Calculated properties

AuCu3-type ScGa3, averaged over orientations, single crystal with fully diffuse surfaces
functional: PBEsol + a Boltzmann size-effect model
remark: not checked against measurements; its bulk resistivity comes from a calculation that missed its lab check
square-wire resistivity at 295 K (5 nm wide): 30.0 μΩ cm
square-wire resistivity at 295 K (10 nm wide): 20.8 μΩ cm
square-wire resistivity at 295 K (20 nm wide): 16.2 μΩ cm
square-wire resistivity at 295 K (50 nm wide): 13.5 μΩ cm

In-doped layered hexagonal Ga0.75Sc0.25N (2.08% of cation sites, layers held flat), stress-free, one quasi-random Ga35Sc12InN48 cell
functional: r2SCAN+rVV10
volume per cation site: 23.23 Å³
c/a ratio: 1.338